Within PET-MAD-S 1.6 (machine-learned potential), Ta2SiC (space group P6_3/mmc) is found to have a lowest optical phonon at the zone centre (negative if imaginary) of 72.87 cm⁻¹.
Ni3PtGe4 (space group Pm) was studied in MACE-MPA-0 (machine-learned potential), where its lowest optical phonon at the zone centre (negative if imaginary) equals 74.61 cm⁻¹.
Cu3PbTe2Se2 (space group Fmm2) was studied in SevenNet-l3i5 (machine-learned potential), where its lowest optical phonon at the zone centre (negative if imaginary) equals 30.49 cm⁻¹.
Within PET-OMat-S (machine-learned potential), LuRhH6 (space group R-3m) is found to have a lowest optical phonon at the zone centre (negative if imaginary) of -49.51 cm⁻¹.
Pb3Pd2RuMg3 (space group P-62m) was studied in PBEsol, where its lowest optical phonon at the zone centre (negative if imaginary) equals 65.87 cm⁻¹.
Within SevenNet-l3i5 (machine-learned potential), CdAlHg6Ca8 (space group Cmmm) is found to have a lowest optical phonon at the zone centre (negative if imaginary) of 28.72 cm⁻¹.
ordered NiWSi1.5Ge0.5 (space group P4mm) was studied in PBEsol, where its lowest optical phonon at the zone centre (negative if imaginary) equals 54.54 cm⁻¹.
VNbLi2Se4 (space group P-6m2) was studied in r²SCAN, where its lowest optical phonon at the zone centre (negative if imaginary) equals 48.12 cm⁻¹.
BiLuO4 (space group P2_1/c) was studied in r2SCAN+D3(BJ), where its lowest optical phonon at the zone centre (negative if imaginary) equals 54.25 cm⁻¹.
Within PBEsol, Sn5C4O (space group Immm) is found to have a lowest optical phonon at the zone centre (negative if imaginary) of -102.3 cm⁻¹.
Within PET-OMAD-S (machine-learned potential), AlMg3Ba4 (space group P4/mmm) is found to have a lowest optical phonon at the zone centre (negative if imaginary) of 37.24 cm⁻¹.
U2N2Te (space group P-3m1) was studied in MACE-MPA-0 (machine-learned potential), where its lowest optical phonon at the zone centre (negative if imaginary) equals 86.79 cm⁻¹.
Within r2SCAN+D3(BJ), C26H18Se2 (space group P-1) (under an applied pressure of 0.5 GPa) is found to have a lowest optical phonon at the zone centre (negative if imaginary) of 31.26 cm⁻¹.
ScLi3As2 (space group P-3m1) was studied in SevenNet-l3i5 (machine-learned potential), where its lowest optical phonon at the zone centre (negative if imaginary) equals 110.1 cm⁻¹.
Within PBEsol, Mg3ZnSTeSe2 (space group Amm2) is found to have a lowest optical phonon at the zone centre (negative if imaginary) of 40.07 cm⁻¹.
Within MACE-MPA-0 (machine-learned potential), Cd2Nb2O7 (cadmium pyroniobate) (space group C2/m) is found to have a lowest optical phonon at the zone centre (negative if imaginary) of 52.89 cm⁻¹.
Within PBEsol, Pt2LaSrP2 (space group P-3m1) is found to have a lowest optical phonon at the zone centre (negative if imaginary) of 70.79 cm⁻¹.
CoFeBa2O6 (space group Fm-3m) was studied in MACE-MPA-0 (machine-learned potential), where its lowest optical phonon at the zone centre (negative if imaginary) equals -272.1 cm⁻¹.
Within MACE-MPA-0 (machine-learned potential), Ni2Ir4Ti2B (space group I4/mmm) is found to have a lowest optical phonon at the zone centre (negative if imaginary) of 88.82 cm⁻¹.
Within PET-OMat-S (machine-learned potential), Ni4PtCoW6 (space group Amm2) is found to have a lowest optical phonon at the zone centre (negative if imaginary) of 47.06 cm⁻¹.
Within rVV10, AtBr2F (space group Cmc2_1) is found to have a lowest optical phonon at the zone centre (negative if imaginary) of 32.01 cm⁻¹.
ordered Mg0.5Zn0.5Se0.5Te0.5 (space group Cc) was studied in PET-OMAD-S (machine-learned potential), where its lowest optical phonon at the zone centre (negative if imaginary) equals 55.92 cm⁻¹.
Pb4CdS3Se2 (space group I4/mmm) was studied in PBEsol, where its lowest optical phonon at the zone centre (negative if imaginary) equals -75.69 cm⁻¹.
Within PET-MAD-S 1.6 (machine-learned potential), ordered Mg0.25Cd0.5Zn0.25S (space group P-42m) is found to have a lowest optical phonon at the zone centre (negative if imaginary) of 57.14 cm⁻¹.